With DFT-PBE, we obtain for the (110) surface of orthorhombic tridymite (SiO2) in C222_1 (t_film = 13.2 Å) an avg. NN distance r_NN of 1.603 Å, a vertical distance between the film's topmost and bottommost nuclei of 11.99 Å and a shortest interatomic distance d_min of 1.544 Å.
Calculations on the (010) surface of Al2LiNaO4 in C2/m (t_film = 7.1 Å) with DFT-PBEsol yield an avg. NN distance r_NN of 1.906 Å, a vertical distance between the film's topmost and bottommost nuclei of 6.527 Å and a shortest interatomic distance d_min of 1.760 Å.
With r2SCAN+D3(BJ), we obtain for a sheet of MoWSSe3 in Cm (1 layer thick) an avg. NN distance r_NN of 2.468 Å, a distance between the outermost atomic planes of 3.375 Å, a length of lattice vector a of 3.269 Å and a unit cell dimension b of 5.662 Å.
With DFT-PBE, we obtain for the (001) surface of Bi2In2Ni3 in C2/m (t_film = 15.7 Å) an avg. NN distance r_NN of 2.627 Å, a vertical distance between the film's topmost and bottommost nuclei of 13.47 Å and a shortest interatomic distance d_min of 2.603 Å.